DFT results

With HSE06+rVV10 on r²SCAN+rVV10 geometries, we obtain for single Pb atom on freestanding monolayer h-BN with a tetravacancy (one N and its three nearest neighbours missing) (remark: the same calculation in r2SCAN+rVV10 missed its lab check) a maximum binding energy over all sites, relative to the free atom (positive = bound) of 6.23 eV, a transition-state energy for penetration relative to the free atom of -6.17 eV, an energy at the most stable site relative to an adatom on the pristine sheet of -5.72 eV and a saddle-point energy for permeation through the sheet, relative to an adatom on the pristine sheet of -5.67 eV.
Calculations on one Re atom on defect-free freestanding single-layer 1H-TaS2 with rev-vdW-DF2 (remark: the same calculation in r2SCAN+rVV10 missed its lab check; a second code binds it more weakly) yield a maximum binding energy over all sites, relative to the free atom (positive = bound) of 6.23 eV and a transition-state energy for penetration relative to the free atom of -3.45 eV.
With rev-vdW-DF2 on r²SCAN+rVV10 geometries, we obtain for one Cu atom on free-standing monolayer h-BN with a single B vacancy (remark: the same calculation in r2SCAN+rVV10 missed its lab check) a maximum binding energy over all sites, relative to the free atom (positive = bound) of 6.13 eV, a transition-state energy for penetration relative to the free atom of -5.61 eV, an energy at the most stable site relative to an adatom on the pristine sheet of -5.78 eV and a saddle-point energy for permeation through the sheet, relative to an adatom on the pristine sheet of -5.27 eV.
Calculations on interstitial N paired with Ag substituting for Cu in Cu in Fm-3m (supercell of 108 sites, pair distance 2.20 Å, 4 shared host neighbours, N with 5 neighbouring Cu) with PBEsol on rescaled r²SCAN geometries (remark: not checked against measurements) yield a pair binding energy (positive when binding is favorable) of -0.435 eV.
With rev-vdW-DF2 on r²SCAN+rVV10 geometries, we obtain for single Na atom on freestanding 1H-MoS2 monolayer with one S vacancy in the top S layer (remark: the same calculation in r2SCAN+rVV10 missed its lab check) a maximum binding energy over all sites, relative to the free atom (positive = bound) of 2.19 eV, a transition-state energy for penetration relative to the free atom of 5.31 eV, an energy at the most stable site relative to an adatom on the pristine sheet of -1.01 eV and a saddle-point energy for permeation through the sheet, relative to an adatom on the pristine sheet of 6.50 eV.
Calculations on one Ir atom on free-standing monolayer 1H-MoS2 with one S vacancy in the upper face, at 4% biaxial tension with rev-vdW-DF2 on r²SCAN+rVV10 geometries (remark: the same calculation in r2SCAN+rVV10 missed its lab check) yield a maximum binding energy over all sites, relative to the free atom (positive = bound) of 6.17 eV, a transition-state energy for penetration relative to the free atom of -3.73 eV, an energy at the most stable site relative to an adatom on the pristine sheet of -2.43 eV and a saddle-point energy for permeation through the sheet, relative to an adatom on the pristine sheet of 0.00 eV.
Calculations on one Pt atom on free-standing monolayer GaS with one S vacancy in the upper face with r²SCAN+rVV10 (remark: this method missed its lab check) yield a maximum binding energy over all sites, relative to the free atom (positive = bound) of 7.37 eV, a relative energy of the deepest site (zero: Pt atom in its bulk) of -1.26 eV and an energy at the most stable site relative to an adatom on the pristine sheet of -3.76 eV.
With r²SCAN+rVV10, we obtain for a single Mo atom on unsupported monolayer hexagonal BN with one B vacancy at 2% equibiaxial tensile strain (remark: this method missed its lab check) a maximum binding energy over all sites, relative to the free atom (positive = bound) of 9.29 eV, a transition-state energy for penetration relative to the free atom of -7.50 eV, a relative energy of the deepest site (zero: Mo atom in its bulk) of -3.29 eV, a formation energy of the pass-through transition state, referenced to bulk Mo of -1.51 eV, an energy at the most stable site relative to an adatom on the pristine sheet of -9.03 eV and a saddle-point energy for permeation through the sheet, relative to an adatom on the pristine sheet of -7.25 eV.